First-principles data

## BaAlSiF [P4/nmm]
SCAN+rVV10 results
remark: doubtful: it includes the strain energy of another functional's geometry
E_f: -1.83 eV atom⁻¹

## Ni6InGaN [F-43m]
PBEsol results
E_f: -0.23 eV atom⁻¹

## tetragonal Hf₂Nb₂Zn [I4/mmm]
PBEsol results
E_f: -0.11 eV atom⁻¹

## rhombohedral LiCuNb₂Se₆ [R3]
MACE-MPA-0 (machine-learned potential) results
E_f: -0.63 eV atom⁻¹

## orthorhombic ordered Sc₃Al₀.₅Ga₀.₅O [Fmmm]
SevenNet-l3i5 (machine-learned potential) results
E_f: -1.44 eV atom⁻¹

## tetragonal W₂RuNi [I4/mmm]
rev-vdW-DF2 results
remark: doubtful: it includes the strain energy of another functional's geometry
E_f: 0.01 eV atom⁻¹

## hexagonal La₃IrNi₂Sn₃ [P6̄2m]
HSE06 results
remark: doubtful: it includes the strain energy of another functional's geometry
E_f: -0.79 eV atom⁻¹

## triclinic NaPSe₃ [P1̄]
r²SCAN results
remark: doubtful: it includes the strain energy of another functional's geometry
E_f: -0.52 eV atom⁻¹

## rhombohedral Sc₂InS [R3̄m]
r2SCAN+D3(BJ) results
E_f: -1.40 eV atom⁻¹

## tetragonal LaYInGa [P4mm]
r2SCAN+SOC results
E_f: -0.65 eV atom⁻¹

## Y5Bi4Te [I4/m]
GAM results
remark: doubtful: it includes the strain energy of another functional's geometry
E_f: -0.43 eV atom⁻¹

## monoclinic ordered InGaTe₂.₅S₀.₅ [Cm]
rev-vdW-DF2 results
E_f: -0.29 eV atom⁻¹